MgCu2SnSe3Te [Cm] by r²SCAN → mean distance from the Sn site to its 4 nearest neighbours 2.635 Å
MgSnN<sub>2</sub> (magnesium tin nitride) [Cm, monoclinic] by r²SCAN → mean distance from the Sn site to its 4 nearest neighbours 2.081 Å
ordered Ge<sub>0.75</sub>Sn<sub>0.25</sub> [C2/m, monoclinic] by r²SCAN → mean distance from the Sn site to its 4 nearest neighbours 2.638 Å
SnO<sub>2</sub> (tin(IV) oxide) [Cc, monoclinic] by r²SCAN → mean distance from the Sn site to its 4 nearest neighbours 1.940 Å
Sn (elemental tin) [C2/m, monoclinic] by r²SCAN → mean distance from the Sn site to its 4 nearest neighbours 2.848 Å
SnHfO3 [P21/m] by r²SCAN → mean distance from the Sn site to its 4 nearest neighbours 2.238 Å
ordered Sn<sub>0.625</sub>Si<sub>0.375</sub> [Pm, monoclinic] by r²SCAN → mean distance from the Sn site to its 4 nearest neighbours 2.688 Å
ordered SnYCuAs<sub>1.5</sub>P<sub>0.5</sub> [Cm, monoclinic] by r²SCAN → mean distance from the Sn site to its 4 nearest neighbours 2.697 Å
SnP (tin monophosphide) [C2/m, monoclinic] by r2SCAN+rVV10 → mean distance from the Sn site to its 4 nearest neighbours 2.626 Å